r2SCAN+rVV10 predicts that Pt₃S₄TeSe (#8) (remark: doubtful: it includes the strain energy of another functional's geometry) has an energy of mixing from Pt3S4Te2 and Pt3S4Se2 in the C2/m structure of 2.828 meV/atom.